First-principles data

According to r²SCAN+D3(BJ)-ATM, a (001)-oriented N4 Y1 Zr4 surface (space group I4/m, No. 87) (4.5 Å film) has an electron work function of 2.32 eV.
At the vdW-DF3-opt2 level, a (010)-oriented Au4 Cu1 Ga1 surface (space group Cmmm, No. 65) (10.9 Å film) shows an electron work function of 5.21 eV.
At the r²SCAN+D3(BJ)-ATM level, a Cd atom occupying a Bi lattice site (Cd_Bi) (site 2 of 4) in a sheet of Bi4 S2 Sb2 Te7 (25% Cd) (remark: doubtful) shows an electron work function of 5.58 eV.
According to HSE, a (100)-oriented Bi1 Co1 La3 surface (space group I4/mcm, No. 140) (11.2 Å film) has an electron work function of 2.20 eV.
At the vdW-DF2 level, a (110)-oriented Co1 Hf1 Ni1 Zr1 surface (space group Amm2, No. 38) (3.8 Å film) shows an electron work function of 3.59 eV.
According to HISS, a (100)-oriented beta-tungsten diphosphide surface (7.9 Å film) has an electron work function of 4.87 eV.
At the r²SCAN level, a (100)-oriented Ba2 O1 surface (space group P4/nmm, No. 129) (7.6 Å film) shows an electron work function of 2.07 eV.
At the r²SCAN level, a film with its surfaces parallel to the (100) planes of Fe4 Ni1 Pd2 Pt2 (about 11 Å thick (on the ordered crystal's own axes)) shows an electron work function of 4.44 eV.
At the DFT-LDA level, the (11-20) surface of SrPtSb (space group P-6m2) (6.8 Å film) shows an electron work function of 4.01 eV.
According to HSE, a (001)-oriented Ca1 Ni4 Si6 surface (space group I-42m, No. 121) (8.4 Å film) has an electron work function of 4.56 eV.
At the GGA-PBEsol level, the (0001) surface of Cs2TaBr6 (space group P-3m1) (6.3 Å film) shows an electron work function of 3.50 eV.
At the HSE level, a film with its surfaces parallel to the (100) planes of Hf1 Sc1 Sn1 (about 8 Å thick ({110} on the underlying tetragonal axes), with Lu for the outermost Sc) shows an electron work function of 3.94 eV.
At the GGA-PBEsol level, a (100)-oriented Ba1 Pt4 Si4 surface (space group I4/m, No. 87) (12.7 Å film) shows an electron work function of 4.29 eV.
According to r²SCAN, a (100)-oriented Rh2 V1 surface (space group Pnma, No. 62) (10.3 Å film) has an electron work function of 4.40 eV.
At the HSE03 level, a (100)-oriented Ir1 La1 Zn1 surface (space group Pnma, No. 62) (10.6 Å film) shows an electron work function of 4.00 eV.
According to GGA-PBEsol, a (10-10)-oriented Nb2 Ru1 surface (space group P-3m1, No. 164) (3.9 Å film) has an electron work function of 4.09 eV.